{"compound": "Ir5Co", "space_group": "Amm2", "system": "spins parallel", "method": "AM05", "electronic density of states near the Fermi level (within about 0.4 eV) [states/eV per atom]": 1.276, "spin polarization near the Fermi level [%]": 1.82, "maximum spin magnetic moment on a single atom [Bohr magnetons]": 1.104}
{"compound": "ReMnPb2O6", "space_group": "No. 225", "method": "DFT-PBEsol", "remark": "doubtful", "ΔH_f [eV/atom]": -1.40}
{"compound": "RbTl2AsF6", "space_group": "No. 225", "method": "LAK", "volume [Å3/atom]": 20.1}
{"compound": "HgAuY4", "space_group": "No. 123", "method": "MACE-MPA-0 (machine-learned potential)", "G_VRH [GPa]": 23.53, "Hill-averaged Young's modulus [GPa]": 61.75, "C11 [GPa]": 83.65, "C12 [GPa]": 32.73, "C13 [GPa]": 45.76, "C33 [GPa]": 77.85}
{"compound": "InCo3Mn2", "space_group": "No. 164", "method": "MACE-MPA-0 (machine-learned potential)", "ΔH_f [eV/atom]": 0.03}
{"compound": "AlPt6Mg5", "space_group": "No. 71", "method": "DFT-r2SCAN", "electronic density of states near the Fermi level (within about 0.4 eV) [states/eV per atom]": 0.216, "G_VRH [GPa]": 73.97, "Hill-averaged Young's modulus [GPa]": 190.3, "Poisson's ratio (Hill)": 0.286, "longitudinal sound velocity v_l (polycrystalline) [km s⁻¹]": 4.536, "speed of sound (shear waves, polycrystal) [km s⁻¹]": 2.483}
{"compound": "wurtzite-derived Mg2SbN3", "space_group": "Cmc21", "method": "PBEsol+D3(BJ)", "volume [Å3/atom]": 13.6}
{"compound": "zinc oxide", "space_group": "No. 156", "system": "uniaxial strain ε = -2.4% along [11-20]", "method": "DFT-r2SCAN", "directional harmonic mean hole mass ⟨1/m_h*⟩⁻¹ [mₑ]": 0.569, "median optical transition energy [eV]": 8.011, "energy difference ΔE with respect to the unstrained lattice [meV/atom]": 2.486, "applied uniaxial stress (σ > 0 for tension) [GPa]": -2.852, "measured": "unstrained ZnO (wurtzite, P63mc): hole mass = 0.59 m_e (single value)"}
{"compound": "CuCsSe", "space_group": "No. 194", "method": "PET-MAD-S 1.6 (machine-learned potential)", "volume [Å3/atom]": 28.6}
{"compound": "C6H6N2O2Te", "space_group": "P-1", "system": "-1% biaxial strain in the (001) plane", "method": "rVV10", "volume [Å3/atom]": 11.3}
{"compound": "Lu2MoO6", "space_group": "I-42m", "method": "DFT-r2SCAN", "G_VRH [GPa]": 38.90, "Hill-averaged Young's modulus [GPa]": 106.9, "C11 [GPa]": 176.7, "C12 [GPa]": 126.7, "C13 [GPa]": 111.7}
{"compound": "Bi2Sc2K2S", "space_group": "No. 139", "method": "PET-OMat-S (machine-learned potential)", "remark": "doubtful: it includes the strain energy of another functional's geometry", "ΔH_f [eV/atom]": -0.95}
{"compound": "RhMnZr2", "space_group": "No. 65", "method": "WC", "calculated band gap E_g [eV]": 0.00}
{"compound": "Rb2NaSbO4", "space_group": "I-4", "method": "DFT-r2SCAN", "remark": "doubtful", "directional harmonic mean hole mass ⟨1/m_h*⟩⁻¹ [mₑ]": 7.727}
{"compound": "B20 AlPt", "system": "[110] axis strained by +1.5%, remaining dimensions unchanged", "method": "MACE-MPA-0 (machine-learned potential)", "energy difference ΔE with respect to the unstrained lattice [meV/atom]": 2.659, "applied uniaxial stress (σ > 0 for tension) [GPa]": 3.743}
{"compound": "CoFe3Mn", "space_group": "No. 107", "system": "at the lattice parameters of MnFe3Pt", "method": "PBEsol+DMFT", "largest long-lived d-shell local moment in the paramagnetic state [Bohr magnetons]": 3.248, "maximum instantaneous local moment of a d shell [Bohr magnetons]": 3.484}